First-principles data

Crystal & Symmetry & System & Functional & Volume [Å³ per atom] \\
\hline
tetragonal RbNa$_{2}$TaSe$_{4}$ & I-42m & at 4 gigapascals & SCAN+rVV10 & 26.8 \\
tetragonal Si$_{5}$C & I-4m2 & +1.5% isotropic strain within the (001) plane & OFR2 & 16.7 \\
monoclinic NbV$_{7}$Ru$_{4}$ & Cm & - & r²SCAN & 13.6 \\
monoclinic Rb$_{2}$NaInI$_{4}$ & P2/m & - & PET-MAD-S 1.6 (machine-learned potential) & 43.4 \\